Computed values

Formula & Symmetry & System & Theory & Result \\
\hline
Sr3SbBO3 & P6_3/mmc & - & hybrid DFT (HSE06) & computed bandgap 2.9 eV \\
methyl trimethylsilyl ether at 350 °C & - & - & B3LYP-D3(BJ) energies with OrbMol vibrations in transition-state theory & log₁₀(selectivity for oxide) 2.39 \\
SrCu & P63/mmc & (0001) surface & RPBE & dissociative adsorption barrier of gas-phase NH3 (RPBE) 0.83 eV; RPBE activation energy for NH3* dissociation 1.29 eV; transition-state energy ETS for dissociative adsorption of NH3 with the RPBE functional 0.83 eV; non-dissociative NH3 adsorption energy with the RPBE functional -0.45 eV; dissociative chemisorption energy of NH3 with fragments on neighbouring sites at the RPBE level -1.06 eV \\
Nb2MoO6(SeO3)(SeO4) & C2 & - & HSE06+D3 & atomic volume 14 Å³/atom \\
SnS with Ag impurities at 10^19.1 cm⁻³, grown at 300 °C under conditions corresponding to 1 on a scale from anion-poor (0) to anion-rich (1) & - & - & VASP (PBEsol with hybrid band edges) & log₁₀ of the valence-band hole concentration in cm⁻³ 19.10; thermal ionisation energy of the acceptor 0.00140 eV; decimal logarithm of the compensation charge density in cm⁻³ 14.69; supersaturation (μ − μ_sat) 0.165 eV \\
GaN: GaN with 1 C and 1 O added, and 1 N removed, in charge state +2, structure 031a81 & - & - & DFT (r2SCAN) & E − E_initial -4.98 eV \\
KCuHgS2 (potassium copper mercury sulfide) & P2_1/m & - & DFT (r2SCAN) & density 4.46 g/cm3; signed distance to the hull of all other phases (positive above) 83 meV per atom; cohesive energy of the solid 2.80 eV atom⁻¹ \\
LaNiGe2Si & I4mm & H at an interstitial site & DFT-LDA & H binding energy (one added atom) -0.47 eV; ΔV_rel(H_i) 3.2 Å³; net spin moment change of the simulation cell after inserting one hydrogen atom 0.00 Bohr magnetons \\
TlCuZrSe3 & Cmcm & - & DFT (r2SCAN) & magnetic moment per atom 0.0 Bohr magnetons per atom \\
Ta2O3F4 & Cmcm & - & hybrid DFT (HSE06) & computed bandgap 4.7 eV \\
C in Si(001) at +4% strain under I at Δμ = −0.48 eV & - & - & VASP (PBE) & surface energy γ 0.727 J/m^2; clearing threshold in Δμ -1.04 eV; average surface stress f -0.521 N/m; distance to the nearest boundary in the phase diagram 0.40 eV; ΔE (segregation) -0.269 eV \\
SrSnWO5 & Pnma & - & DFT (r2SCAN) & magnetic moment per atom 0.0 Bohr magnetons per atom \\
SrZnOS & P6_3mc & - & r2SCAN, with faces that PET-OMat relaxed and DFT didn't & formation energy ΔEf of a 5 nm nanocrystal, based on slabs optimized with a machine-learning force field alone -1.954 eV atom⁻¹ \\
CdInIO6 & P321 & - & HSE06+D3 & total (electronic + ionic) dielectric constant 11 \\
fourfold-coordinated vacancy adjacent to Sc in Y2O3 at Δμ(O) = −4 eV & - & - & VASP (PBEsol, Makov-Payne) & ionic relaxation energy for the first excess electron 0.888 eV; optical ionization energy of the first trapped electron 2.68 eV; binding energy 0.484 eV \\
CH3/Ge1Si2/H under 1.5% tensile strain at a hole density of 8.5×10¹² cm⁻² & - & - & our DFT code (LDA, charged gate) & Stark shift of the band gap 75 meV \\